Computed values

rev-vdW-DF2 gives Ta(NMe2)5 adsorbed on Ir(111), with a quarter layer of O in fcc hollows (2×2) (undissociated, 0.98 molecules/nm²) (remark: at best metastable, as a reacted form is lower in r2SCAN+rVV10) a shortest bond length between an H atom of the adsorbate and an Ir atom of the surface of 1.90 Å.